First-principles data

compound & case & functional & remark & result \\
\hline
wurtzite Al0.67Sc0.33N with Be on 12.5% of the cation sites and compensating vacancies on 4.17% of the N sites & stress-free, one quasi-random Al26Sc16Be6N46 cell, single domain & r²SCAN+rVV10 & not checked against measurements & piezoelectric constant e33 2.80 C/m²; piezoelectric constant e31 -0.55 C/m²; piezoelectric constant e15 -0.16 C/m²; effective thin-film piezoelectric coefficient e31,f -2.44 C/m² \\
wurtzite AlN co-doped with Zn (4.17% of cation sites) and V (2.08% of cation sites) & stress-free, one quasi-random Al45Zn2VN48 cell, single domain & DFT-PBEsol & not checked against measurements & piezoelectric constant e33 1.59 C/m²; piezoelectric constant e31 -0.62 C/m²; piezoelectric constant e15 -0.32 C/m²; effective thin-film piezoelectric coefficient e31,f -1.13 C/m² \\
lanthanum-doped wurtzite GaN (16.7% of cation sites) & (0001) film at -2% biaxial strain, one quasi-random Ga40La8N48 cell, single domain & DFT-PBEsol & not checked against measurements & piezoelectric constant e33 0.66 C/m²; piezoelectric constant e31 -0.68 C/m²; piezoelectric constant e15 -0.58 C/m²; effective thin-film piezoelectric coefficient e31,f -0.93 C/m² \\
wurtzite GaN co-doped with Ca (16.7% of cation sites) and Si (16.7% of cation sites) & stress-free, one quasi-random Ga32Ca8Si8N48 cell, single domain & hybrid DFT (HSE06) & not checked against measurements; functionals disagree widely & piezoelectric constant e33 0.53 C/m² \\
wurtzite AlN co-doped with Zn (16.7% of cation sites) and Si (16.7% of cation sites) & stress-free, one quasi-random Al32Zn8Si8N48 cell, single domain & DFT-PBEsol & not checked against measurements & piezoelectric constant e33 1.26 C/m²; piezoelectric constant e31 -0.56 C/m²; piezoelectric constant e15 -0.34 C/m²; effective thin-film piezoelectric coefficient e31,f -0.92 C/m² \\
indium-doped wurtzite GaN (33.3% of cation sites) & (0001) film at +1% biaxial strain, one quasi-random Ga32In16N48 cell, single domain & DFT (LDA) & not checked against measurements & piezoelectric constant e33 1.11 C/m²; piezoelectric constant e31 -0.44 C/m²; piezoelectric constant e15 -0.32 C/m²; effective thin-film piezoelectric coefficient e31,f -0.78 C/m² \\
indium-doped wurtzite Al₀.₆₇Sc₀.₃₃N (12.5% of cation sites) & stress-free, one quasi-random Al26Sc16In6N48 cell, single domain & hybrid DFT (HSE06) & not checked against measurements & piezoelectric constant e33 2.31 C/m²; piezoelectric constant e31 -0.68 C/m²; piezoelectric constant e15 -0.26 C/m²; effective thin-film piezoelectric coefficient e31,f -2.08 C/m² \\
polar orthorhombic (Pca21) ZrO2 with Ge on 6.25% of the cation sites & (111) film at +1% biaxial strain, one quasi-random Zr30Ge2O64 cell, single domain, axis 1 the long one and 3 along the polarization as counted from fluorite & DFT (LDA) & not checked against measurements & piezoelectric constant e33 -1.94 C/m²; piezoelectric constant e31 -1.88 C/m²; piezoelectric constant e32 -2.04 C/m²; piezoelectric constant e15 -0.31 C/m²; piezoelectric constant e24 0.96 C/m² \\
polar orthorhombic (Pca21) Hf0.5Zr0.5O2 & (011) film at 0% biaxial strain, one quasi-random Hf16Zr16O64 cell, single domain, axis 1 the long one and 3 along the polarization as counted from fluorite & r²SCAN+rVV10 & not checked against measurements & piezoelectric constant e33 -1.51 C/m²; piezoelectric constant e31 -1.61 C/m²; piezoelectric constant e32 -1.65 C/m²; piezoelectric constant e15 -0.24 C/m²; piezoelectric constant e24 0.68 C/m² \\
wurtzite Al0.67Sc0.33N with La on 8.33% of the cation sites & (0001) film at -3% biaxial strain, one quasi-random Al28Sc16La4N48 cell, single domain & r²SCAN+rVV10 & not checked against measurements & piezoelectric constant e33 1.72 C/m²; piezoelectric constant e31 -0.69 C/m²; piezoelectric constant e15 -0.71 C/m²; effective thin-film piezoelectric coefficient e31,f -1.49 C/m² \\
lutetium-doped wurtzite GaN (41.7% of cation sites) & stress-free, one quasi-random Ga28Lu20N48 cell, single domain & DFT (LDA) & not checked against measurements & piezoelectric constant e33 1.90 C/m²; piezoelectric constant e31 -0.58 C/m²; piezoelectric constant e15 -0.28 C/m²; effective thin-film piezoelectric coefficient e31,f -1.80 C/m² \\
Sn-doped, O-deficient polar orthorhombic Pca2_1 ZrO₂ with Sn on 3.12% of cation sites and uncompensated vacancies on 1.56% of O sites & stress-free, one quasi-random Zr31SnO63 cell, single domain, axis 1 the long one and 3 along the polarization as counted from fluorite & DFT-PBEsol & not checked against measurements & piezoelectric constant e33 -1.41 C/m²; piezoelectric constant e31 -1.58 C/m²; piezoelectric constant e32 -1.91 C/m²; piezoelectric constant e15 -0.28 C/m²; piezoelectric constant e24 0.77 C/m² \\